Computed values

θ-CuAl2(001) (Al-terminated)/α-quartz SiO2(0001) (O-terminated) CSL interface with Ru in place of Al, substituting on the most open Al site, one solute atom per 1.08 nm², matched at 3:5 surface cells, rotated by 15°, SiO2 strained by 3.5% and -0.4% | r2SCAN meta-GGA (remark: not checked against measurements; an idealized interface, with no sites tried inside the SiO2; the partner has distorted; a lower, rearranged form isn't counted; may depend strongly on the coverage) | E_seg relative to a substitutional site in bulk CuAl2 (negative if bound) 0.26 eV
bare InAs(111)B surface in its (2×2) phase, neutral Zn atom on In's site, cell cross-section 1.92 nm² parallel to the surface | r²SCAN+rVV10 | ⟨d(Zn–host)⟩ for Zn in atomic layer 2 2.44 Å | average Zn bond length to host neighbours, 4th atomic layer 2.48 Å | mean distance from zinc in the sixth atomic layer to its bonded host neighbours 2.45 Å
HfSiO4 (I41/amd), P on Si's site next to Ti on Hf's site, charge -2, spin 1/2, about C1 symmetry, nucleus: P with 3 O at 1.56 to 1.59 Å and 1 Si at 2.30 Å, part of the defect, 2.95 Å from the atom with the most spin | DD-PBE0 on HSE06 geometries (remark: the isotropic part lacks core polarization) | isotropic ³¹P hyperfine coupling constant 0.81 MHz | ³¹P anisotropic hyperfine coupling constant b (A∥ = a + 2b) 1.07 MHz
gas-phase dissociation PdF(acac)⁺ → Pd(acac)⁺ + F, acac: acetylacetonato | ωB97M-V//ωB97X-D3(BJ) (remark: not checked against measurements) | D(0 K) 2.38 eV